Calculated properties

According to DFT-HSE06, Hf2Ni3Cu4 (space group C2/m) has a density of electronic states g(E) within roughly 0.2 eV on either side of the Fermi level of 0.293 states/eV per atom. At the DFT-r2SCAN level, the (11-20) surface of YScAsTe (space group R3m) (8.0 Å thick) shows a density of electronic states g(E) within roughly 0.2 eV on either side of the Fermi level of 0.445 states/eV per atom. At the DFT-PBEsol level, the (11-20) surface of V2Ru (space group P-3m1) (10.3 Å thick) shows a density of electronic states g(E) within roughly 0.2 eV on either side of the Fermi level of 1.083 states/eV per atom. According to DFT-HSE06, the (001) surface of TaW3Mo8 (space group Immm) (9.4 Å thick) has a density of electronic states g(E) within roughly 0.2 eV on either side of the Fermi level of 0.674 states/eV per atom.